Compound; Symmetry; Theory; Result
LaSc2Ge4; #71; r²SCAN; "shortest Ge–Ge bond length 2.54 Å; shortest Sc–Ge distance 2.77 Å; shortest La–Ge distance 3.22 Å"
IrGa2Al; Cmcm; r²SCAN; "shortest Ir–Al distance 2.52 Å; shortest Ga–Ga bond length 2.57 Å"
Ag3Sb2F18; #14; r²SCAN+rVV10; "shortest Sb–F distance 1.86 Å; shortest Ag–F distance 1.87 Å"
Ni12ZnIn3; #123; r²SCAN; "shortest Ni–Ni bond length 2.47 Å; shortest Ni–Zn distance 2.47 Å; shortest Ni–In distance 2.60 Å"
MoCoNi2; #119; r²SCAN; "shortest Co–Ni distance 2.54 Å; shortest Mo–Co distance 2.54 Å; shortest Mo–Ni distance 2.54 Å"
Tl2Ag2Se3S; #5; r²SCAN+rVV10; "shortest Ag–S distance 2.48 Å; shortest Tl–S distance 2.59 Å; shortest Ag–Se distance 2.60 Å"
TaHSe; #164; r²SCAN+rVV10; "shortest H–H bond length 1.89 Å; shortest Ta–H distance 1.93 Å; shortest Ta–Se distance 2.58 Å"
LiCuPdF6; #7; r²SCAN+U; "shortest Cu–F distance 1.90 Å; shortest Li–F distance 1.93 Å; shortest Pd–F distance 1.93 Å"
Tl2MgRh3F12; #166; r²SCAN; "shortest Mg–F distance 1.97 Å; shortest Rh–F distance 1.98 Å; shortest Tl–F distance 2.88 Å"
ScPt2Sn; Fm-3m; r²SCAN; "shortest Pt–Sn distance 2.84 Å; shortest Sc–Pt distance 2.84 Å"
KBrF6; R-3m; r²SCAN; "shortest Br–F distance 1.88 Å; shortest K–F distance 2.87 Å"
Rb3Pu3SbSe8; #166; r²SCAN+rVV10; "shortest Sb–Se distance 2.88 Å; shortest Pu–Se distance 2.89 Å; shortest Rb–Se distance 3.42 Å"
TaSe3 (tantalum triselenide); #59; r²SCAN+rVV10; shortest Ta–Se distance 2.58 Å
CsRbIn2I8; #148; r²SCAN+rVV10; "shortest In–I distance 2.72 Å; shortest Rb–I distance 3.64 Å; shortest Cs–I distance 4.06 Å"
Cs2Na2USe4; C2/m; r²SCAN+rVV10; "shortest Na–Se distance 2.75 Å; shortest U–Se distance 2.85 Å; shortest Cs–Se distance 3.59 Å"
SrLaNpO6; P-31c; r²SCAN; "shortest Np–O distance 2.02 Å; shortest La–O distance 2.46 Å; shortest Sr–O distance 2.48 Å"
Bi4Ta3O14; #15; r²SCAN; "shortest Ta–O distance 1.91 Å; shortest Bi–O distance 2.19 Å"
LaHBrCl; #160; r²SCAN+rVV10; "shortest La–H distance 2.35 Å; shortest La–Cl distance 2.93 Å; shortest H–Br distance 3.05 Å"
Rh2TiSb; I4/mmm; r²SCAN; "shortest Rh–Sb distance 2.78 Å; shortest Rh–Ti distance 2.78 Å"
ZrSn2; #70; r²SCAN; shortest Zr–Sn distance 2.97 Å
V2IrPt8; #12; r²SCAN; "shortest V–Pt distance 2.65 Å; shortest Pt–Pt bond length 2.68 Å; shortest Ir–Pt distance 2.74 Å"
Ca2Au3AlGe4; P-4m2; r²SCAN; "shortest Au–Ge distance 2.48 Å; shortest Al–Ge distance 2.63 Å; shortest Ca–Au distance 3.21 Å"
MnRu2Rh9; #2; r²SCAN; "shortest Ru–Rh distance 2.63 Å; shortest Mn–Rh distance 2.66 Å"
YGeCl5; #15; r²SCAN+rVV10; "shortest Ge–Cl distance 2.42 Å; shortest Y–Cl distance 2.59 Å"
Ti2Ru3Al; P4/mmm; r²SCAN; "shortest Ti–Ru distance 2.61 Å; shortest Ru–Al distance 2.62 Å"
PdPt5P; #123; r²SCAN; "shortest Pt–P distance 2.42 Å; shortest Pd–Pt distance 2.76 Å"
RbEuS2; #166; r²SCAN+rVV10; "shortest Eu–S distance 2.82 Å; shortest Rb–S distance 3.33 Å"
IrAu2Zn3; #65; r²SCAN; "shortest Ir–Zn distance 2.60 Å; shortest Au–Zn distance 2.66 Å"
Cs4ScPu3S8; R-3m; r²SCAN+rVV10; "shortest Sc–S distance 2.67 Å; shortest Pu–S distance 2.79 Å; shortest Cs–S distance 3.44 Å"
V3(PO4)4; P21/c; r²SCAN+U; "shortest P–O distance 1.51 Å; shortest V–O distance 1.79 Å"
Au3GaSn; #12; r²SCAN; "shortest Au–Ga distance 2.56 Å; shortest Au–Sn distance 2.80 Å"
Fr2CeF6; #164; r²SCAN+U; "shortest Ce–F distance 2.17 Å; shortest Fr–F distance 3.14 Å"